tetragonal Sc₄SbTe₃ (I4/mmm, No. 139)
functional: r²SCAN+rVV10
formation energy: -1.27 eV per atom

tetragonal NbSiO₄ (I4₁/amd, No. 141)
functional: HSE
calculated least direct gap: 2.58 eV

hexagonal Ca₃AsP₂ (P-62m, No. 189)
functional: r²SCAN
volume: 24.9 Å³ per atom

RhPS (P213)
functional: r²SCAN+rVV10
volume: 15.0 Å³ per atom